{"formula": "hexagonal Hf₄GeC₂P", "sg": "P-6m2", "xc": "PBEsol", "bulk modulus [GPa]": 176}